Relaxed structures from a DFT study of Au on Al's site at the Sb core of the 90° Shockley partial in AlSb (F-43m)

They can include metastable forms and reference structures, such as a clean host or a free molecule. Learned potentials proposed many of the starting structures, and made any amorphous part.

The defect in the dipole's cell (Al287AuSb288), relaxed in r2SCAN:
576
Lattice="21.3824 -21.4636 0.0156 23.9224 21.4636 -0.0279 0 0 17.4789" pbc="T T T"
Al 24.747 -17.429 0.014
Sb 24.637 -14.754 0.009
Sb 17.071 -14.747 0.012
Al 19.598 -13.854 0.013
Sb 11.967 -11.162 0.024
Sb 19.559 -11.175 0.01
Al 22.085 -10.289 0.007
Sb 22.112 -7.615 0.008
Sb 29.621 -7.61 -0.002
Al 9.373 -6.673 0.018
Al 17.095 -6.692 0.002
Al 24.633 -6.724 0.003
Al 32.127 -6.726 0.016
Sb 24.737 -4.058 0.002
Sb 9.279 -3.99 0.019
Sb 17.221 -4.015 -0.001
Al 4.174 -3.122 0.012
Al 19.789 -3.13 0.003
Sb 20.158 -0.469 0.001
Al 1.235 0.456 0.018
Sb 23.042 3.118 0.004
Sb 30.773 3.135 0.034
Sb 38.588 3.089 0.011
Sb 15.635 3.263 -0.003
Al 25.589 4.022 0.009
Al 41.109 4.037 -0.01
Al 18.134 4.081 0.004
Sb 18.206 6.735 0.008
Sb 25.699 6.703 0.008
Sb 33.352 6.679 0.04
Al 20.711 7.613 0.004
Al 28.238 7.592 0.015
Al 35.886 7.594 0.004
Sb 20.73 10.28 0.005
Sb 28.27 10.278 0.005
Al 15.72 11.125 0.026
Al 23.235 11.183 -0.002
Al 30.802 11.173 0.017
Sb 23.19 13.86 -0.008
Sb 30.773 13.862 -0.002
Al 18.182 14.675 -0.012
Al 25.7 14.758 -0.009
Sb 25.583 17.436 -0.022
Al 20.543 18.313 -0.021
Sb 3.792 -0.453 0.084
Al 8.657 0.448 0.071
Al 33.328 3.979 0.094
Sb 15.69 13.782 0.066
Al 34.688 -3.272 0.197
Al 15.102 0.675 0.305
Sb 35.213 -0.658 0.699
Al 12.727 0.669 1.421
Sb 37.861 -0.659 1.919
Sb 13.319 -3.894 2.026
Al 13.261 -6.602 2.121
Sb 31.277 -0.427 2.127
Al 26.453 0.441 2.101
Sb 11.942 3.176 2.063
Al 7.066 4.086 2.141
Al 9.477 7.639 2.123
Sb 18.491 -18.322 2.191
Al 21.003 -17.418 2.196
Sb 20.875 -14.746 2.194
Sb 28.367 -14.719 2.171
Al 15.757 -13.888 2.199
Al 23.387 -13.852 2.192
Sb 15.751 -11.184 2.191
Sb 23.345 -11.179 2.189
Sb 30.83 -11.174 2.166
Al 18.291 -10.282 2.198
Al 25.854 -10.273 2.19
Al 33.347 -10.348 2.179
Al 10.697 -10.233 2.213
Sb 33.332 -7.702 2.177
Sb 18.329 -7.593 2.204
Sb 25.881 -7.604 2.186
Sb 10.709 -7.519 2.201
Al 20.873 -6.707 2.196
Al 28.395 -6.713 2.18
Sb 5.492 -3.998 2.205
Sb 21.001 -4.027 2.204
Sb 28.481 -4.04 2.17
Al 38.247 -3.298 2.178
Al 8.018 -3.05 2.241
Al 15.963 -3.075 2.163
Al 23.545 -3.118 2.188
Al 30.977 -3.116 2.159
Sb 23.885 -0.453 2.185
Al 5.1 0.465 2.248
Al 19.033 0.451 2.215
Al 42.802 0.476 2.15
Sb 4.609 3.119 2.181
Sb 19.303 3.12 2.191
Sb 26.865 3.11 2.175
Al 37.186 3.896 2.197
Al 21.819 4.023 2.19
Al 29.447 4.013 2.182
Al 14.39 4.155 2.155
Sb 37.14 6.618 2.181
Sb 21.934 6.699 2.189
Sb 29.508 6.706 2.206
Sb 14.455 6.795 2.186
Al 16.97 7.609 2.193
Al 24.452 7.607 2.19
Al 32.066 7.568 2.232
Sb 16.977 10.263 2.206
Sb 24.487 10.288 2.187
Sb 32.095 10.277 2.204
Al 19.475 11.159 2.19
Al 27.008 11.19 2.188
Sb 19.431 13.827 2.186
Sb 26.98 13.873 2.179
Al 21.923 14.739 2.178
Al 29.505 14.782 2.185
Sb 21.802 17.413 2.163
Al 24.29 18.328 2.162
Sb 23.944 21.001 2.169
Al 35.827 -6.852 2.291
Sb 16.529 -0.45 2.26
Sb 34.549 3.048 2.326
Sb 35.783 -4.202 2.406
Sb 7.702 -0.376 2.409
Al 33.744 0.479 2.616
Sb 12.773 -0.406 3.958
Al 38.901 0.453 4.216
Sb 14.506 -7.522 4.342
Sb 32.068 -4.232 4.325
Al 12.154 -3.01 4.267
Sb 27.572 -0.45 4.342
Sb 41.493 -0.461 4.269
Al 30.082 0.47 4.285
Sb 15.561 3.121 4.319
Al 41.11 4.029 4.343
Al 10.741 4.127 4.273
Sb 10.724 6.78 4.296
Sb 25.565 17.421 4.349
Al 20.544 18.334 4.339
Sb 22.259 -18.333 4.381
Al 24.756 -17.426 4.382
Sb 17.072 -14.755 4.377
Sb 24.632 -14.758 4.377
Al 19.6 -13.859 4.377
Al 27.13 -13.859 4.371
Sb 11.961 -11.186 4.39
Sb 19.568 -11.18 4.376
Sb 27.079 -11.195 4.371
Al 22.093 -10.286 4.374
Al 29.583 -10.321 4.357
Al 14.487 -10.234 4.366
Sb 29.574 -7.669 4.364
Sb 22.131 -7.609 4.373
Al 32.089 -6.872 4.357
Al 17.069 -6.662 4.385
Al 24.651 -6.702 4.369
Al 9.452 -6.551 4.391
Sb 39.479 -4.099 4.39
Sb 17.164 -3.972 4.396
Sb 24.774 -4.028 4.367
Sb 9.479 -3.816 4.392
Al 4.148 -3.135 4.379
Al 19.754 -3.111 4.385
Al 27.298 -3.122 4.358
Sb 3.79 -0.462 4.378
Al 15.275 0.441 4.421
Al 1.259 0.464 4.356
Al 22.692 0.455 4.396
Sb 23.052 3.121 4.373
Sb 30.663 3.105 4.414
Sb 38.571 3.114 4.359
Sb 8.247 3.257 4.356
Al 18.067 4.012 4.368
Al 25.601 4.022 4.352
Sb 33.324 6.641 4.445
Sb 18.176 6.684 4.376
Sb 25.71 6.709 4.37
Al 20.686 7.581 4.371
Al 28.242 7.624 4.379
Al 35.873 7.563 4.374
Al 13.219 7.65 4.365
Sb 13.209 10.296 4.368
Sb 20.717 10.254 4.369
Sb 28.291 10.314 4.374
Al 15.731 11.112 4.397
Al 23.222 11.167 4.371
Al 30.829 11.223 4.379
Sb 15.711 13.759 4.434
Sb 23.181 13.844 4.363
Sb 30.838 13.931 4.365
Al 18.184 14.695 4.378
Al 25.688 14.745 4.361
Sb 20.131 -0.449 4.454
Al 33.29 3.932 4.511
Al 34.495 -3.296 4.581
Al 8.814 0.668 4.678
Sb 33.996 -0.672 5.105
Al 11.185 0.664 5.794
Sb 31.351 -0.665 6.321
Sb 11.918 3.172 6.441
Sb 15.771 -11.153 6.547
Sb 30.834 -11.177 6.541
Al 13.256 -6.605 6.547
Sb 13.31 -3.894 6.538
Al 30.956 -3.296 6.521
Sb 37.904 -0.509 6.457
Al 42.775 0.461 6.46
Al 14.411 4.05 6.511
Sb 14.44 6.715 6.532
Al 9.485 7.63 6.498
Sb 19.441 13.8 6.548
Sb 26.969 13.859 6.547
Al 21.923 14.744 6.545
Al 29.493 14.757 6.544
Sb 21.804 17.423 6.527
Al 24.294 18.336 6.532
Sb 23.957 21.014 6.506
Sb 18.468 -18.333 6.558
Al 20.987 -17.431 6.564
Sb 20.864 -14.756 6.566
Sb 28.367 -14.713 6.571
Al 23.379 -13.863 6.564
Al 15.798 -13.843 6.561
Sb 23.335 -11.189 6.562
Al 18.31 -10.27 6.558
Al 25.844 -10.288 6.554
Al 33.341 -10.32 6.567
Al 10.696 -10.242 6.574
Sb 33.329 -7.669 6.569
Sb 18.348 -7.589 6.554
Sb 25.863 -7.621 6.557
Sb 10.707 -7.527 6.571
Al 28.377 -6.755 6.553
Al 35.838 -6.844 6.626
Al 20.889 -6.704 6.557
Sb 28.441 -4.092 6.552
Sb 5.468 -4.028 6.556
Sb 21.021 -4.028 6.554
Al 38.215 -3.19 6.552
Al 7.985 -3.076 6.558
Al 23.566 -3.119 6.556
Al 15.923 -3.046 6.604
Sb 23.919 -0.454 6.571
Al 4.908 0.463 6.598
Al 18.834 0.455 6.626
Al 26.448 0.479 6.55
Sb 4.606 3.133 6.556
Sb 19.277 3.11 6.558
Sb 26.822 3.142 6.562
Al 21.807 4.012 6.553
Al 29.386 4.037 6.57
Al 37.28 4.013 6.579
Al 7.074 4.093 6.569
Sb 21.926 6.691 6.558
Sb 29.493 6.719 6.572
Sb 37.194 6.7 6.557
Al 16.949 7.581 6.56
Al 24.447 7.594 6.554
Al 32.045 7.595 6.6
Sb 16.97 10.241 6.579
Sb 24.483 10.275 6.555
Sb 32.085 10.294 6.571
Al 19.473 11.135 6.554
Al 27.003 11.178 6.559
Sb 35.798 -4.193 6.693
Sb 7.405 -0.449 6.661
Sb 34.743 3.086 6.698
Sb 16.219 -0.373 6.771
Al 35.466 0.493 6.992
Sb 11.159 -0.433 8.322
Al 11.804 -3.042 8.63
Al 39.148 0.443 8.597
Al 30.36 0.454 8.626
Al 10.752 4.111 8.636
Sb 22.252 -18.337 8.75
Sb 24.638 -14.754 8.748
Al 27.124 -13.814 8.743
Sb 19.565 -11.168 8.75
Sb 27.093 -11.153 8.741
Al 14.497 -10.265 8.737
Al 22.092 -10.277 8.747
Al 29.606 -10.28 8.726
Sb 14.539 -7.57 8.71
Sb 22.128 -7.599 8.748
Sb 29.623 -7.615 8.738
Al 17.094 -6.695 8.743
Al 24.654 -6.698 8.745
Sb 32.19 -4.078 8.746
Sb 39.475 -4.13 8.71
Sb 17.222 -4.016 8.739
Sb 24.783 -4.019 8.745
Al 19.791 -3.129 8.745
Al 27.314 -3.113 8.738
Sb 20.159 -0.467 8.745
Sb 27.761 -0.452 8.668
Sb 41.657 -0.47 8.681
Al 22.694 0.458 8.738
Sb 8.307 3.132 8.725
Sb 23.034 3.123 8.746
Sb 30.698 3.114 8.726
Sb 15.63 3.266 8.736
Al 41.111 4.038 8.729
Al 18.133 4.081 8.743
Sb 18.204 6.736 8.748
Sb 25.694 6.71 8.75
Sb 10.717 6.761 8.68
Al 13.223 7.609 8.715
Al 20.71 7.613 8.744
Al 35.872 7.575 8.743
Sb 13.215 10.259 8.72
Sb 20.729 10.28 8.746
Sb 28.268 10.282 8.75
Al 23.234 11.181 8.74
Sb 23.19 13.859 8.732
Sb 30.773 13.863 8.739
Al 18.184 14.672 8.724
Al 25.699 14.759 8.733
Sb 25.582 17.436 8.719
Al 20.545 18.312 8.714
Al 24.749 -17.429 8.754
Sb 17.073 -14.745 8.751
Al 19.601 -13.85 8.753
Sb 11.959 -11.177 8.763
Al 32.135 -6.751 8.754
Al 9.374 -6.673 8.758
Sb 9.28 -3.989 8.759
Al 4.174 -3.122 8.752
Sb 3.793 -0.453 8.823
Al 1.236 0.456 8.757
Al 8.662 0.453 8.815
Sb 38.59 3.086 8.751
Al 33.306 3.945 8.83
Al 25.577 4.032 8.751
Sb 33.328 6.651 8.777
Al 28.231 7.598 8.762
Al 15.722 11.119 8.761
Al 30.801 11.174 8.759
Sb 15.693 13.776 8.799
Al 34.712 -3.283 8.935
Al 15.102 0.677 9.037
Sb 35.247 -0.671 9.439
Al 12.721 0.67 10.177
Sb 37.886 -0.667 10.664
Sb 13.318 -3.898 10.766
Sb 11.94 3.178 10.805
Sb 18.491 -18.322 10.93
Al 21.003 -17.418 10.935
Sb 20.876 -14.746 10.933
Sb 28.367 -14.72 10.911
Al 15.754 -13.89 10.937
Al 23.387 -13.851 10.931
Sb 15.751 -11.186 10.93
Sb 23.347 -11.177 10.928
Sb 30.831 -11.177 10.907
Al 33.35 -10.355 10.919
Al 18.292 -10.281 10.937
Al 25.855 -10.272 10.929
Sb 33.337 -7.711 10.921
Sb 18.333 -7.591 10.942
Sb 25.885 -7.602 10.927
Sb 10.707 -7.524 10.94
Al 20.878 -6.704 10.935
Al 28.398 -6.715 10.921
Al 13.259 -6.607 10.861
Sb 5.492 -3.998 10.945
Sb 21.012 -4.023 10.941
Sb 28.498 -4.04 10.923
Al 38.258 -3.308 10.917
Al 31.015 -3.173 10.934
Al 15.959 -3.078 10.902
Al 23.56 -3.114 10.929
Sb 31.342 -0.501 10.871
Sb 23.921 -0.448 10.917
Al 26.496 0.455 10.875
Al 42.798 0.475 10.887
Sb 4.609 3.119 10.922
Sb 19.3 3.124 10.932
Sb 26.847 3.123 10.925
Al 37.178 3.891 10.932
Al 21.818 4.026 10.936
Al 7.066 4.086 10.883
Al 14.388 4.157 10.898
Sb 37.136 6.613 10.92
Sb 21.932 6.701 10.932
Sb 29.51 6.679 10.938
Sb 14.453 6.797 10.926
Al 9.477 7.637 10.862
Al 16.969 7.61 10.934
Al 24.45 7.606 10.937
Sb 16.975 10.264 10.946
Sb 24.486 10.287 10.93
Sb 32.092 10.268 10.943
Al 19.473 11.159 10.93
Al 27.008 11.187 10.934
Sb 19.429 13.827 10.925
Sb 26.98 13.872 10.922
Al 21.921 14.739 10.917
Al 29.504 14.781 10.926
Sb 21.799 17.413 10.902
Al 24.288 18.328 10.901
Sb 23.94 21.001 10.905
Al 10.694 -10.24 10.953
Al 35.834 -6.866 11.025
Al 8.018 -3.05 10.981
Sb 16.518 -0.45 11.001
Al 5.099 0.465 10.988
Al 19.026 0.456 10.951
Al 29.431 3.984 10.951
Al 32.064 7.557 10.977
Sb 35.8 -4.221 11.14
Sb 34.537 3.037 11.06
Sb 7.704 -0.375 11.151
Al 33.8 0.448 11.365
Sb 12.777 -0.411 12.707
Al 12.153 -3.014 13.008
Sb 41.495 -0.462 13.01
Al 38.904 0.451 12.968
Al 10.74 4.129 13.018
Sb 10.724 6.781 13.037
Sb 22.257 -18.333 13.12
Al 24.755 -17.427 13.122
Sb 17.07 -14.757 13.115
Sb 24.631 -14.759 13.116
Al 19.599 -13.86 13.116
Al 27.129 -13.859 13.11
Sb 11.961 -11.189 13.129
Sb 19.568 -11.18 13.114
Sb 27.079 -11.196 13.109
Al 22.094 -10.286 13.113
Al 29.583 -10.321 13.096
Al 14.486 -10.236 13.105
Sb 29.578 -7.672 13.103
Sb 22.133 -7.61 13.112
Sb 14.505 -7.524 13.081
Al 32.095 -6.88 13.106
Al 17.069 -6.663 13.123
Al 24.654 -6.702 13.111
Al 9.45 -6.553 13.13
Sb 32.092 -4.252 13.097
Sb 39.48 -4.103 13.136
Sb 17.163 -3.973 13.133
Sb 24.781 -4.029 13.108
Sb 9.477 -3.818 13.132
Al 4.146 -3.135 13.119
Al 19.754 -3.112 13.118
Al 27.307 -3.125 13.113
Sb 3.785 -0.463 13.115
Sb 27.625 -0.46 13.094
Al 30.168 0.393 13.079
Al 1.254 0.464 13.094
Al 22.701 0.453 13.126
Sb 15.56 3.123 13.06
Sb 23.054 3.119 13.116
Sb 38.566 3.112 13.095
Sb 8.246 3.257 13.097
Al 18.066 4.015 13.111
Al 25.605 4.015 13.125
Al 41.106 4.027 13.08
Sb 18.174 6.686 13.118
Sb 25.713 6.702 13.115
Al 20.684 7.583 13.115
Al 28.252 7.598 13.123
Al 35.871 7.559 13.115
Al 13.218 7.651 13.108
Sb 13.208 10.297 13.112
Sb 20.715 10.255 13.11
Sb 28.295 10.295 13.113
Al 15.729 11.112 13.14
Al 23.22 11.168 13.113
Al 30.829 11.217 13.118
Sb 23.178 13.845 13.103
Sb 30.837 13.926 13.103
Al 18.183 14.693 13.12
Al 25.686 14.746 13.102
Sb 25.562 17.422 13.089
Al 20.544 18.333 13.08
Sb 20.133 -0.449 13.185
Al 15.276 0.443 13.168
Sb 30.674 3.059 13.152
Sb 33.326 6.631 13.185
Sb 15.71 13.759 13.179
Al 34.519 -3.305 13.309
Al 33.284 3.919 13.254
Al 8.815 0.669 13.421
Sb 34.022 -0.702 13.805
Al 11.185 0.662 14.538
Al 30.972 -3.188 15.238
Sb 31.467 -0.575 15.174
Sb 37.913 -0.508 15.211
Al 42.773 0.46 15.203
Sb 11.918 3.171 15.182
Al 9.484 7.631 15.238
Sb 23.955 21.014 15.247
Sb 18.464 -18.334 15.297
Al 20.984 -17.432 15.303
Sb 20.864 -14.756 15.305
Sb 28.367 -14.713 15.31
Al 23.379 -13.863 15.303
Al 15.797 -13.845 15.3
Sb 15.77 -11.154 15.286
Sb 23.337 -11.188 15.301
Sb 30.833 -11.176 15.282
Al 18.308 -10.272 15.297
Al 25.846 -10.284 15.292
Al 33.341 -10.317 15.313
Al 10.697 -10.242 15.313
Sb 33.329 -7.669 15.321
Sb 18.344 -7.592 15.291
Sb 25.871 -7.617 15.296
Sb 10.707 -7.527 15.31
Al 20.885 -6.708 15.294
Al 28.386 -6.738 15.288
Al 13.256 -6.604 15.286
Sb 28.472 -4.078 15.297
Sb 5.467 -4.03 15.294
Sb 21.011 -4.033 15.288
Sb 13.311 -3.893 15.278
Al 38.215 -3.188 15.298
Al 7.983 -3.075 15.298
Al 23.554 -3.125 15.289
Al 15.924 -3.044 15.342
Sb 23.915 -0.464 15.3
Al 26.458 0.449 15.299
Al 4.902 0.461 15.335
Sb 4.604 3.132 15.295
Sb 19.278 3.109 15.298
Sb 26.848 3.114 15.316
Al 14.411 4.05 15.255
Al 21.808 4.009 15.296
Al 29.428 3.98 15.342
Al 37.271 4.008 15.316
Al 7.073 4.093 15.309
Sb 14.44 6.714 15.274
Sb 21.928 6.689 15.297
Sb 29.506 6.685 15.315
Sb 37.195 6.698 15.297
Al 16.947 7.583 15.303
Al 24.449 7.592 15.297
Al 32.049 7.589 15.342
Sb 16.968 10.243 15.322
Sb 24.483 10.274 15.294
Sb 32.087 10.291 15.309
Al 19.471 11.136 15.296
Al 27.005 11.172 15.294
Sb 19.439 13.801 15.29
Sb 26.969 13.854 15.284
Al 21.921 14.745 15.285
Al 29.492 14.755 15.283
Sb 21.802 17.424 15.269
Al 24.292 18.337 15.272
Al 35.836 -6.839 15.372
Sb 35.799 -4.189 15.442
Sb 7.397 -0.449 15.397
Al 18.836 0.453 15.362
Sb 34.742 3.077 15.436
Sb 16.222 -0.372 15.513
Al 35.457 0.475 15.7
Sb 11.149 -0.435 17.058
Al 39.15 0.447 17.346
Sb 14.541 -7.564 17.449
Al 11.801 -3.04 17.368
Sb 27.688 -0.538 17.429
Sb 41.658 -0.469 17.427
Au 30.123 0.548 17.376
Al 10.751 4.111 17.377
Sb 10.716 6.761 17.42
Sb 22.25 -18.337 17.489
Al 27.124 -13.813 17.482
Sb 27.093 -11.151 17.48
Al 14.503 -10.257 17.477
Al 29.604 -10.275 17.465
Sb 32.166 -4.052 17.471
Sb 39.473 -4.128 17.456
Al 27.251 -3.156 17.462
Al 22.691 0.453 17.47
Sb 8.306 3.13 17.464
Al 13.223 7.609 17.457
Sb 13.215 10.258 17.463
